When the low-temperature GeS<sub>2</sub>(111) surface (space group Fdd2) (terminated by S over Ge and S, from the bulk band edges) is calculated with HSE06, the electron affinity χ is 3.7 eV. When tellurium-site arsenic in zinc-blende CdTe (space group F-43m) is calculated with HSE06, the metastable transition level ε(0/-) measured from the VBM is 0.15 eV and the metastable transition level ε(0/-) measured down from the CBM is 1.36 eV. When gadolinium gallium garnet (Gd<sub>3</sub>Ga<sub>5</sub>O<sub>12</sub>) is calculated with r2SCAN, the formation enthalpy is -2.8 eV atom⁻¹. When the (001) facet of Lu<sub>2</sub>O<sub>2</sub>(O<sub>2</sub>) (space group C2/m) (terminated by O over Lu) is calculated with r2SCAN, the O surface-atom displacement along the outward normal, referenced to the slab center is 0.03 angstrom. We ran r²SCAN with HSE06 band edges on tantalum-site titanium in weberite-type Y<sub>3</sub>TaO<sub>7</sub> (space group C222<sub>1</sub>) (remark: further charges may be stable) and found that its transition level ε(0/-) measured from the VBM is 0.95 eV, its transition level ε(0/-) measured down from the CBM is 4.20 eV, its transition level ε(-/2-) measured from the VBM is 4.31 eV and its transition level ε(-/2-) measured down from the CBM is 0.83 eV. We ran r2SCAN on the Ca<sub>4</sub>BiPO(100) surface (space group I4mm) (terminated by Ca<sub>4</sub>BiPO over Ca<sub>4</sub>BiPO, from the bulk band edges) and found that its electron affinity χ is 2.3 eV. We ran r2SCAN on a self-trapped hole in Cd2BeO3 (space group Cmc21) and found that its E<sub>ST</sub> is 0.08 eV, its E<sub>t</sub> − E<sub>v</sub> is 0.61 eV and its distortion energy E<sub>dist</sub> is 0.53 eV. When oxygen-site carbon neighboring zirconium-site hafnium in m-ZrO<sub>2</sub> is calculated with PBE0 (remark: the host may rearrange around C_O(+4)), the association energy (C<sub>O</sub><sup>••••</sup> + Hf<sub>Zr</sub><sup>×</sup> → (C<sub>O</sub>–Hf<sub>Zr</sub>)<sup>••••</sup>, isolated defects minus complex) is -0.02 eV. When the manganese interstitial in β-Si<sub>3</sub>N<sub>4</sub> is calculated with DD-RSH-CAM (remark: further charges may be stable), the FWHM at 300 K of the luminescence from hole capture by a centre of charge +1 is 0.58 eV. We ran r2SCAN on the Sr<sub>3</sub>Al<sub>2</sub>NbO<sub>9</sub>(10-10) surface (space group P-3m1) (terminated by half a layer of O over SrAlO, 2 O and SrNbO) and found that its scalar surface stress ½ Tr f (positive if tensile) is -0.3 N/m. When SnOF<sub>2</sub> (space group Pca2<sub>1</sub>) is calculated with r²SCAN+rVV10, the exfoliation energy per unit area is 18.7 meV/Å², the energy cost per atom of exfoliating a layer is 31 meV atom⁻¹, the exfoliation energy from a more stable stacking is 19.3 meV/Å² and the ionisation energy of the monolayer is 10.59 eV. When a neutral Zn vacancy in Y6Zn23 (space group Fm-3m) (site 32f at 0.12 0.12 0.12, Zn-rich) is calculated with r2SCAN, the unrelaxed formation energy E<sub>f</sub> is 0.87 eV. We ran r2SCAN on the CdGa<sub>4</sub>As<sub>4</sub>S(11-20) surface (space group R3m) (terminated by CdGa<sub>4</sub>As<sub>4</sub>S over CdGa<sub>4</sub>As<sub>4</sub>S, from the bulk band edges) and found that its ionisation energy is 5.2 eV. When the CsCl-type PrCd(110) surface (terminated by PrCd over PrCd) is calculated with r2SCAN, the scalar surface stress ½ Tr f (positive if tensile) is 1.0 N/m. When Mg on Sn's site in SnTe (space group Pnma) (in the growth that favours it most) is calculated with r²SCAN+rVV10 with HSE06 band edges, the defect formation energy at the valence band maximum (q = 0) is 0.74 eV and the defect formation energy at the valence band maximum (q = -2) is 2.62 eV. We ran HSE06 on the K<sub>2</sub>Na(NH<sub>2</sub>)<sub>3</sub>(100) surface (space group P4<sub>2</sub>/m) (terminated by Na over 2 H (out of NaNH<sub>2</sub>), 2 H, 3 N, 2 H and 4 K, from the bulk band edges) and found that its electron affinity χ is 1.4 eV. We ran HSE06 on the (101) surface of zircon-type LuVO4 (space group I41/amd) (ending in Lu over 2 O, from the bulk band edges) and found that its ionisation energy is 7.0 eV. When the Sc<sub>2</sub>Nb<sub>3</sub>Ge<sub>4</sub>(001) surface (space group Pnma) (terminated by Nb over 2 Ge) is calculated with r2SCAN, the work function is 4.2 eV. We ran DD-RSH-CAM on the hydrogen interstitial in AuAlTe<sub>2</sub> (space group P4<sub>2</sub>/m) and found that its transition level ε(+/0) measured from the VBM is 1.55 eV, its transition level ε(+/0) measured down from the CBM is 1.26 eV, its transition level ε(0/-) measured from the VBM is 1.56 eV and its transition level ε(0/-) measured down from the CBM is 1.25 eV. When copper-site magnesium in Cu<sub>3</sub>AsS<sub>4</sub> (space group Pmn2<sub>1</sub>) (Wyckoff site 2a, (x, y, z) = (0, 0.16, 0), atomic chemical potentials minimizing the defect formation energy) is calculated with r²SCAN with HSE06 band edges (remark: further charges may be stable), the defect formation energy at the valence band maximum (q = +1) is 0.42 eV. We ran r2SCAN on the (010) surface of Mn6N (space group C2/m) (ending in half a plane of Mn2N over 2 Mn) and found that its scalar surface stress ½ Tr f (positive if tensile) is 1.1 N/m. We ran r2SCAN on the Ba<sub>6</sub>Mg<sub>7</sub>F<sub>26</sub>(001) surface (space group Immm) (terminated by Mg over 4 F and 3 Ba, from the bulk band edges) and found that its electron affinity χ is 0.2 eV. We ran r²SCAN with HSE06 band edges on arsenic-site oxygen in Mg<sub>2</sub>Si<sub>2</sub>As<sub>3</sub>P (space group C2) (site 2a: 0 0.7 0) and found that its number of unpaired electrons in the +1 charge state is 0.00, its number of unpaired electrons in the 0 charge state is 1 and its number of unpaired electrons in the -1 charge state is 0.00. We ran HSE06 on hafnium-site niobium in Ca<sub>2</sub>Al<sub>2</sub>Hf<sub>2</sub>O<sub>9</sub> (space group Pbcn) and found that its transition level ε(+/0) measured from the VBM is 4.09 eV, its transition level ε(+/0) measured down from the CBM is 2.76 eV, its transition level ε(0/-) measured from the VBM is 5.15 eV, its transition level ε(0/-) measured down from the CBM is 1.70 eV, its transition level ε(-/2-) measured from the VBM is 6.08 eV and its transition level ε(-/2-) measured down from the CBM is 0.76 eV.